DFT results

amorphous Al54Si46 oxide was studied in r2SCAN+rVV10 (remark: a learned potential made the glass), where its average Z*(Al) equals 2.73 e, its average Z*(O) equals -1.70 e and its average Z*(Si) equals 3.18 e.
Within r2SCAN+rVV10, a-Ta10.1Nb9.2Ti7.7Ga3.7O69.3 (remark: a learned potential made the glass) is found to have an average Z*(Ga) of 3.44 e, an average Z*(Nb) of 6.05 e, an average Z*(O) of -2.44 e, an average Z*(Ta) of 6.07 e and an average Z*(Ti) of 5.00 e.
Within r2SCAN+rVV10, a-Zn25.2In19.8O55 (remark: a learned potential made the glass) is found to have an average Z*(In) of 3.17 e, an average Z*(O) of -2.11 e and an average Z*(Zn) of 2.11 e.
Within r2SCAN+rVV10, a-Ta20.1Si9.9O70 (remark: a learned potential made the glass) is found to have an average Z*(O) of -2.21 e, an average Z*(Si) of 3.94 e and an average Z*(Ta) of 5.76 e.